compound	symmetry	case	theory	distance from the Si atom to its nearest neighbour, As (charge 0) [Å]	displacement of the Si atom from the lattice site (charge 0) [Å]	distance from the Si atom to its nearest neighbour, As (charge -1) [Å]	displacement of the Si atom from the lattice site (charge -1) [Å]
ordered In0.25Al0.75As	P-43m, #215	Al-site Si (SiAl), ordered alloy	DD-RSH-CAM	2.43	0.03	2.40	1.41